Computed values

We ran r2SCAN on an In atom (neighbours O at 2.12, 2.13, 2.14, 2.15, 2.27 and 2.32 Å; nearest metal Ga at 3.18 Å; 4.86 Å from the defect) at an O vacancy (charge +1; the missing O was bonded to 2 In and 1 Zn; nearest metals Zn at 1.9 Å, In at 2.0 Å, In at 2.0 Å, Ga at 3.3 Å and Zn at 3.6 Å) in melt-quenched amorphous InGaZnO₄ (quench rate 3 K/ps) (remark: not checked against measurements; a learned potential made the glass; this method's Ga and In couplings were 30 to 70% too small in two measured radicals; the isotropic part lacks core polarization; this form is never the stable one in HSE06) and found that its ¹¹⁵In hyperfine tensor average (Axx + Ayy + Azz)/3 is 148 MHz, its ¹¹⁵In HFCC (smallest-magnitude principal component) is 143 MHz, its intermediate-magnitude principal value of the ¹¹⁵In hyperfine tensor is 143 MHz and its principal hyperfine parameter Aii of ¹¹⁵In (largest in magnitude) is 157 MHz.